Calculated properties

With HSE06 hybrid DFT, we obtain for an O vacancy near the interface of orthorhombic Hf0.5Zr0.5O2(100) on amorphous Al2O3 (3.3 Å into the orthorhombic Hf0.5Zr0.5O2 from interface 1, at a site bonded to 1 Hf + 2 Zr) (remark: one site in one model; this method missed its lab check) a Fermi energy, from the orthorhombic Hf0.5Zr0.5O2 VBM, at which charge states +2 and +1 are equally stable of 3.83 eV, a (+2/+1) transition level below the conduction band minimum of orthorhombic Hf0.5Zr0.5O2 of 1.74 eV, an E_t − E_v (+2/+1), a-Al2O3 of 3.56 eV, an E_c − E(+2/+1), amorphous Al2O3 of 1.88 eV, a Fermi energy, from the orthorhombic Hf0.5Zr0.5O2 VBM, at which charge states +1 and 0 are equally stable of 4.28 eV and a (+1/0) transition level below the conduction band minimum of orthorhombic Hf0.5Zr0.5O2 of 1.28 eV.